Simulation summary

| Crystal | Symmetry | System | Functional | Remark | Weakest principal component of the vanadium-51 hyperfine coupling [MHz] | A(⁵¹V) principal value (second largest in magnitude) [MHz] | Principal ⁵¹V hyperfine coupling constant of largest magnitude [MHz] | Core-electron contribution to the ⁵¹V Fermi contact coupling [MHz] |
|---|---|---|---|---|---|---|---|---|
| diamond cubic Si | Fd-3m | Au on Si's site next to interstitial vanadium (V, which isn't a vacancy), charge -1, spin 3/2, about C3v symmetry, nucleus: V with 9 Si at 2.49 to 2.72 Å and 1 Au at 2.61 Å, part of the defect and with the most spin | HSE06 | transition-metal guests' couplings missed their lab check; sensitive to the k-mesh; rough, as it's sensitive to the k-mesh; the orbital term is left out, and may be large | -13.6 | -13.6 | -30.5 | -193 |